rhombohedral Hf7 O16 Sr2 [R-3, no. 148]
functional: DFT-r2SCAN
highest polar longitudinal optical phonon frequency: 729 cm^-1